HSE06 predicts that an interstitial W atom in sapphire (alumina) (charge +2, spin 1, about S6 symmetry, nucleus: Al with 6 O at 1.78 to 2.18 Å, 2.31 Å from the atom with the most spin, mean of 2 alike) (remark: the isotropic part lacks core polarization) has a principal ²⁷Al hyperfine value (smallest in size) of -21.2 MHz, a principal ²⁷Al hyperfine value (middle in size) of -22.5 MHz and a principal ²⁷Al hyperfine value (largest in size) of -22.5 MHz.
HSE06 gives Ni on Al's site in wurtzite AlN (P63mc) (charge -2, spin 1/2, about Cs symmetry, nucleus: Al with 4 N at 1.82 to 1.91 Å, 3.17 Å from the atom with the most spin) (remark: the isotropic part lacks core polarization) a principal ²⁷Al hyperfine value (smallest in size) of 1.29 MHz, a principal ²⁷Al hyperfine value (middle in size) of 1.75 MHz and a principal ²⁷Al hyperfine value (largest in size) of 3.31 MHz.